DFT results

AlBAs2 [P-4m2], P substituting for As (next to 2 Al and 2 B), 1 in 16 | vdW-DF-cx (remark: doubtful: it includes the strain energy of another functional's geometry) | ΔE_sub -0.39 eV
TeAsI [C2/m, #12], selenium substitutional on arsenic, 1 of 12 replaced | MACE-MPA-0+D3(BJ) (machine-learned potential) | ΔE_sub 0.47 eV